{"formula": "Pd2As on AlGaN2(10-10)", "xc": "r²SCAN with HSE06 band edges", "remark": "this method failed its lab check", "Schottky barrier height for electrons [eV]": 2.27, "Schottky barrier height for holes [eV]": 1.92}
{"formula": "BaO-terminated BaZrO3(001) covered by Sb(0001)", "xc": "r²SCAN+rVV10 with HSE06 band edges", "Schottky barrier height for electrons [eV]": 2.99}
{"formula": "PtSi on AlAs(110)", "xc": "r²SCAN with HSE06 band edges", "remark": "this method failed a lab check: a barrier's change between two contacts on one III–V crystal; this method failed a lab check: a barrier's change between two nitrides or other such compounds on Si or Ge", "Schottky barrier height for electrons [eV]": 1.04, "Schottky barrier height for holes [eV]": 0.96}
{"formula": "6H-SiC(0001) with a ScGa2 overlayer", "xc": "r²SCAN with HSE06 band edges", "remark": "this method failed its lab check", "Schottky barrier height for electrons [eV]": 0.87, "Schottky barrier height for holes [eV]": 2.04}
{"formula": "corundum-structured Ga2O3(11−20) covered by Ir(001)", "experiment": "Ir on Ga2O3 (β): Schottky barrier for electrons 1.29 eV (n-type, e-beam evaporated contact, ideality factor 1.45, I-V)", "xc": "r²SCAN+rVV10 with HSE06 band edges", "Schottky barrier height for electrons [eV]": 0.93}
{"formula": "ScS(100)/orthorhombic BaTiO3(100) interface", "xc": "r²SCAN+rVV10 with HSE06 band edges", "remark": "this method failed a lab check: a barrier's change between two metals on one substrate", "Schottky barrier height for electrons [eV]": 0.26, "Schottky barrier height for holes [eV]": 3.26}
{"formula": "4H-SiC(0001) with a MgGa2 overlayer", "xc": "r²SCAN with HSE06 band edges", "remark": "this method failed its lab check", "Schottky barrier height for electrons [eV]": 1.44, "Schottky barrier height for holes [eV]": 1.69}
{"formula": "InGaAs2(001) with a Ti overlayer", "xc": "r²SCAN with HSE06 band edges", "remark": "this method failed a lab check: a barrier's change between two contacts on one III–V crystal; this method failed a lab check: a barrier's change between two nitrides or other such compounds on Si or Ge", "Schottky barrier height for electrons [eV]": -0.19, "Schottky barrier height for holes [eV]": 0.71}
{"formula": "AlGaN2(0001) with a Mo overlayer", "xc": "r²SCAN with HSE06 band edges", "remark": "this method failed its lab check", "Schottky barrier height for electrons [eV]": 1.55, "Schottky barrier height for holes [eV]": 2.63}
{"formula": "YMg(100)/LiBr(100) interface", "xc": "r²SCAN+rVV10 with HSE06 band edges", "remark": "this method failed a lab check: a barrier's change between two metals on one substrate", "Schottky barrier height for electrons [eV]": 1.72, "Schottky barrier height for holes [eV]": 4.41}
{"formula": "LaSb(100)/InGaO3(10-12) interface", "xc": "r²SCAN+rVV10 with HSE06 band edges", "remark": "this method failed a lab check: a barrier's change between two metals on one substrate", "Schottky barrier height for electrons [eV]": -0.29, "Schottky barrier height for holes [eV]": 3.59}
{"formula": "c-BN(001) with a Ti overlayer", "xc": "r²SCAN with HSE06 band edges", "remark": "this method failed its lab check", "Schottky barrier height for electrons [eV]": 3.39, "Schottky barrier height for holes [eV]": 2.39}